Computed values

HSE06 hybrid DFT run on stibnite Sb2S3 [Pnma], Gd on Sb's site, on the 4c site with 5 S neighbours at a mean 2.70 Å (remark: this charge state isn't settled) finished: r_min(Gd–S), charge state q = +2 = 2.73 angstrom, off-center displacement of Gd (charge state +2) = 0.92 angstrom, r_min(Gd–S), charge state q = 0 = 2.80 angstrom, off-center displacement of Gd (charge state 0) = 0.50 angstrom, r_min(Gd–S), charge state q = -2 = 2.66 angstrom, off-center displacement of Gd (charge state -2) = 0.36 angstrom
DD-RSH-CAM run on cubic zinc(II) sulfide, Gd(Zn) defect finished: r_min(Gd–S), charge state q = +1 = 2.57 angstrom, off-center displacement of Gd (charge state +1) = 0.14 angstrom, r_min(Gd–S), charge state q = 0 = 2.57 angstrom, off-center displacement of Gd (charge state 0) = 0.44 angstrom, r_min(Gd–S), charge state q = -1 = 2.58 angstrom, off-center displacement of Gd (charge state -1) = 0.22 angstrom